When WZrN2 (Pmma) is calculated with PBE, the density of states within about 0.2 eV of the Fermi level is 0.305 states/eV per atom.
We ran PBE on NiFe (Pm-3m) and found that its density of states within about 0.2 eV of the Fermi level is 1.547 states/eV per atom, its mean Fermi velocity is 2.682 10⁵ m/s, its spin polarisation near the Fermi level is -78.73 % and its largest spin moment on one atom is 2.715 μB. As measured, Fe0.5Ni0.5 (alloy, Fm-3m) has an ordered moment of 2.54 μB (single crystal, for Fe, 300 K, disordered, neutron scattering).
When ZrWS4 (P2/m) is calculated with rev-vdW-DF2, the density of states within about 0.2 eV of the Fermi level is 0.536 states/eV per atom.
We ran LDA on SnSeTe (P3m1) (on the lattice of PtSeTe) and found that its density of states within about 0.2 eV of the Fermi level is 0.367 states/eV per atom and its mean Fermi velocity is 10.09 10⁵ m/s.
When Zr2Ti3N5 (I4/mmm) is calculated with PBEsol, the density of states within about 0.2 eV of the Fermi level is 0.415 states/eV per atom.
When HfTiIr2Si4 (Pm) (+2% biaxial strain parallel to (001)) is calculated with PBEsol, the density of states within about 0.2 eV of the Fermi level is 0.558 states/eV per atom, the energy relative to the unstrained cell is 8.848 meV/atom and the mean in-plane stress, positive in tension is 4.765 GPa.
We ran PBE on Ca2MgOsO6 (Fm-3m) and found that its density of states within about 0.2 eV of the Fermi level is 0.339 states/eV per atom, its spin polarisation near the Fermi level is 59.97 % and its largest spin moment on one atom is 0.811 μB.
We ran LDA on LuNbO2Se2 (P-4m2) (under 4 GPa) (remark: doubtful) and found that its density of states within about 0.2 eV of the Fermi level is 0.258 states/eV per atom.
We ran PBEsol on Pd2Ni2SnSi3 (Pm) and found that its density of states within about 0.2 eV of the Fermi level is 0.279 states/eV per atom.
When awaruite (FeNi3) (-2% biaxial strain parallel to (001)) is calculated with PBEsol, the density of states within about 0.2 eV of the Fermi level is 0.757 states/eV per atom, the spin polarisation near the Fermi level is -59.37 %, the largest spin moment on one atom is 2.808 μB, the energy relative to the unstrained cell is 8.660 meV/atom and the mean in-plane stress, positive in tension is -6.746 GPa. Measurements on unstrained FeNi3 (Cu3Au type, Pm-3m) find an ordered moment of 2.97 μB (for Fe, ordered, neutron diffraction).
When In2TeS (R-3m) (under 0.5 GPa) is calculated with WC, the density of states within about 0.2 eV of the Fermi level is 0.466 states/eV per atom and the mean Fermi velocity is 7.566 10⁵ m/s.
When ZrH2 (I4/mmm) (keeping the TiH2 lattice) is calculated with LDA, the density of states within about 0.2 eV of the Fermi level is 0.237 states/eV per atom.
When V3Mn3Sn2 (Pm) is calculated with PBE (remark: doubtful), the density of states within about 0.2 eV of the Fermi level is 0.688 states/eV per atom, the spin polarisation near the Fermi level is 10.38 % and the largest spin moment on one atom is 2.289 μB.
When Mn2CoPd (P4/mmm) is calculated with r2SCAN, the density of states within about 0.2 eV of the Fermi level is 0.399 states/eV per atom, the mean Fermi velocity is 4.969 10⁵ m/s and the largest spin moment on one atom is 3.798 μB.
When hcp Pt (+4.5% biaxial strain parallel to (0001)) is calculated with LAK (remark: doubtful), the density of states within about 0.2 eV of the Fermi level is 2.423 states/eV per atom.
We ran PBEsol on ThAu2Ge2 (P4/nmm) (remark: doubtful) and found that its density of states within about 0.2 eV of the Fermi level is 0.327 states/eV per atom.
When Y2AlP3 (P-6m2) is calculated with r2SCAN, the density of states within about 0.2 eV of the Fermi level is 0.164 states/eV per atom.
When B2 PtAl is calculated with WC, the density of states within about 0.2 eV of the Fermi level is 0.332 states/eV per atom and the mean Fermi velocity is 10.10 10⁵ m/s.
When hexagonal close-packed Li (uniaxial [11-20] strain of -2%) is calculated with PBE, the density of states within about 0.2 eV of the Fermi level is 0.489 states/eV per atom, the mean Fermi velocity is 7.655 10⁵ m/s, the energy relative to the unstrained cell is 0.418 meV/atom and the uniaxial stress, positive in tension is -0.246 GPa.
When ZrWS3Se (P3m1) is calculated with rev-vdW-DF2, the density of states within about 0.2 eV of the Fermi level is 0.238 states/eV per atom.
When PtPdNi2 (I-4m2) is calculated with PBEsol, the density of states within about 0.2 eV of the Fermi level is 1.507 states/eV per atom, the mean Fermi velocity is 2.505 10⁵ m/s, the spin polarisation near the Fermi level is -63.14 %, the largest spin moment on one atom is 0.743 μB, the Drude plasma energy (mean over directions) is 5.498 eV and the Drude plasma energy (in the basal plane) is 5.784 eV.
We ran LDA on HfMoN2 (P-6m2) (keeping the HfZrN2 lattice) and found that its density of states within about 0.2 eV of the Fermi level is 0.677 states/eV per atom.
We ran TPSS on NiSi (P6_3/mmc) (initially wurtzite) and found that its density of states within about 0.2 eV of the Fermi level is 0.502 states/eV per atom and its mean Fermi velocity is 7.012 10⁵ m/s.
We ran TPSS on Au3In (Fm-3m) and found that its density of states within about 0.2 eV of the Fermi level is 0.284 states/eV per atom and its mean Fermi velocity is 13.46 10⁵ m/s.